Simulation summary

Task: estimate the r²SCAN result for the V_Si–S complex in CoSi [No. 198] (sulfur with 7 Co and 6 Si in its coordination shell) (remark: rough, from a coarse k-mesh).
Answer: defect relaxation volume 1.0 Å³

Q: What does DD-r2SCAN give for In on Ge's site next to S on Ge's site in diamond-cubic Ge [Fd-3m] (in its lowest form at each charge)?
A: The relaxation volume in charge state +1 with the Fermi level at the valence band maximum is 11.6 Å³, the charge-state +1 relaxation volume, Fermi level pinned to the conduction band edge is 19.3 Å³, the sensitivity of the defect formation energy to biaxial tensile strain in the (001) plane, charge state +1, electron chemical potential at the VBM is -69 meV/%, the lowest slope of formation energy vs. tensile strain among defect orientations, uniaxial stress along [110], charge +1, Fermi level at the valence band maximum is -39 meV/% and the formation energy change per unit tensile strain under [110] uniaxial stress, highest value over orientations, q = +1, E_F at the valence band maximum is -29 meV/%.